{"formula": "a-SiO₂", "case": "one HF molecule", "xc": "r2SCAN on r2SCAN+rVV10 geometries", "remark": "not checked against measurements; a learned potential made the glass", "dissolution energy at the most favourable site (referenced to the free gas, negative for binding, 5-cell median) [eV]": -0.36}
{"formula": "organosilicate glass (SiCOH) with 25% of its bridges as Si-CH₂-Si (Si₃₂C₁₆O₄₈H₃₂ model)", "case": "one CO2 molecule", "xc": "r2SCAN+rVV10", "remark": "not checked against measurements; the glass is a bond-switching model", "dissolution energy at the most favourable site (referenced to the free gas, negative for binding, 5-cell median) [eV]": -0.44, "E_sol + ΔZPE (lowest-energy site, free-gas reference, negative if bound, median of 5 cells) [eV]": -0.42}